* tetragonal KLiTe [P4/nmm], at 1 GPa: vdW-DF-C09 CBM effective mass 0.24 m_0
* rock-salt BaTe [Fm-3m]: rSCAN CBM effective mass 0.37 m_0
* zinc-blende SiC, +2% uniaxial strain along [110], other dimensions held: DFT-PBE CBM effective mass 0.30 m_0; vs measured: unstrained SiC (3C, F-43m): electron mass 0.32 m_e (conductivity)
* tetragonal SnSi₅ [I4̄m2]: DFT-PBE CBM effective mass 0.29 m_0
* tetragonal GaYN₂ [P4̄m2]: TPSS CBM effective mass 0.20 m_0
* rock-salt MgS, +2% biaxial strain in the (001) plane, other dimensions held: PBE+D3(BJ) CBM effective mass 0.34 m_0
* rock-salt CsF, at 2 GPa: GLLB-SC CBM effective mass 0.60 m_0
* cubic Na3Sb [Fm-3m]: DFT (LDA) CBM effective mass 0.06 m_0